Simulation summary

[PET-MAD-S 1.6 (machine-learned potential)] ordered Zr1.5Ti0.5N [No. 38]: frequency of the lowest Γ-point optical mode (negative values denote imaginary frequencies) = 10.01 cm-1
[LDA] MoN (molybdenum mononitride) [No. 194], uniaxially strained by +1% along [0001]: frequency of the lowest Γ-point optical mode (negative values denote imaginary frequencies) = 117.5 cm-1
[PBEsol] V3Mo5 [No. 123]: frequency of the lowest Γ-point optical mode (negative values denote imaginary frequencies) = 71.18 cm-1, phonon-induced electrical resistivity parallel to the basal plane at room temperature = 4.801 μΩ·cm, phonon-limited resistivity along the c axis at room temperature = 5.638 μΩ·cm, electron-phonon coupling parameter = 0.270, electron MFP at room temperature = 15.88 nm
[MACE-MPA-0 (machine-learned potential)] CsAuHgTe2 [No. 67]: frequency of the lowest Γ-point optical mode (negative values denote imaginary frequencies) = 10.85 cm-1